Computed values

- triclinic ZnAgCuSiSTe₃ (space group P1): HSE06 cell length a 5.866 Å, b-axis length 5.909 Å, c 7.237 Å, density 5.420 g/cc, avg. NN distance rNN 2.405 Å, min. Ag–1NN distance 2.526 Å
- Hf2Sn3S10 (space group P-3m1): MACE-MPA-0+D3(BJ) (machine-learned potential) shear modulus (VRH average) 26.45 GPa, Hill Young's modulus EH 65.93 GPa, elastic stiffness constant C11 145.4 GPa, elastic stiffness constant C12 42.34 GPa, elastic stiffness constant C13 12.00 GPa, elastic stiffness constant C33 43.46 GPa
- orthorhombic Al₆CdZn₂W₃ (space group Fmmm): HSE06 electronic density of states near the Fermi level (within about 0.4 eV) 0.065 states/eV per atom
- tetragonal RbCsSe (space group P4/nmm): PBEsol hole conductivity effective mass (directional harmonic mean) 1.333 m_0, shear modulus (VRH average) 5.90 GPa, Hill Young's modulus EH 15.53 GPa, elastic stiffness constant C11 23.14 GPa, elastic stiffness constant C12 5.41 GPa
- ScCuAg (space group I4mm): HISS V/N 17 A^3/atom
- trigonal Ga₅InAs₃Sb₃ (space group P3m1), ε_biax = +2.4% in the (0001) plane: N12 lowest optical phonon frequency at Γ (imaginary shown as negative) 33.87 1/cm
- cubic PbHg₃Se₄ (space group P-43m): PBEsol bulk modulus B 46 GPa
- tetragonal Co₂CaSi₂ (space group I4/mmm), +2% strain applied along the [110] axis: MACE-MPA-0 (machine-learned potential) V/N 15 A^3/atom
- hexagonal Ti₃N (space group P6₃22): PBEsol (remark: doubtful) phonon-limited basal-plane resistivity at 300 K 115.8 micro-ohm cm, phonon contribution to the c-axis resistivity at 300 K 41.20 micro-ohm cm, EPC constant λ 0.217, electronic mean free path at T = 300 K 4.841 nm
- CsAuMnTe2 (space group Cmme): PBEsol (remark: not the ground state) V/N 33 A^3/atom
- GaAl4Sb2As3 (space group R3m): r2SCAN me* 0.09 m_0
- monoclinic ordered Sc₀.₅Ga₀.₅N (space group Cm), +2% [010] uniaxial strain, lateral dimensions fixed: HSE06 lowest optical phonon frequency at Γ (imaginary shown as negative) 135.9 1/cm